Simulation summary

## tetragonal Ba₄Bi₂O (space group I4mm, no. 107), element: Ba
PBEsol, harmonic results
one-dimensional root mean square displacement of barium atoms at 298 K (PBEsol): 0.125 Å